formula & symmetry & method & result \\
\hline
ordered Na$_{0.5}$K$_{2.5}$P & P3m1 & DFT-PBEsol & density 1.795 g/cm³; mean distance to the nearest neighbour 3.135 Å; lattice constant a 5.575 Å; lattice constant c 9.638 Å; mean distance from the Na site to its 11 nearest neighbours 3.509 Å \\
C$_3$H$_9$Br$_2$ISe & C2/c & DFT-PBEsol & mean distance from the Se site to its 3 nearest neighbours 1.933 Å \\
cesium lead tribromide & I4/mcm & DFT-PBEsol & energy relative to the Pnma structure 7.85 meV/atom \\
K$_2$Na$_2$PoSe & P4/nmm & TASK & mean electron mass 0.31 electron masses \\